Computed values

r2SCAN meta-GGA run on Y₃Mg₂Au₃ (P6₃/mcm) finished: density of states at the Fermi level with spin-orbit coupling = 0.61 per eV per atom
r2SCAN meta-GGA run on WRuRhPt (Pmmm) finished: Re(ε) at 633 nm = -0.38, dielectric loss factor ε″ at 633 nm wavelength = 48
r2SCAN meta-GGA run on Rb4BeH6 (Cm) finished: Be–H nearest-neighbor distance = 1.46 Å, Rb–H nearest-neighbor distance = 2.68 Å
r2SCAN meta-GGA run on Sc₁₁Ni₄In₉ (Cmmm) finished: cell volume per atom = 20 Å3/atom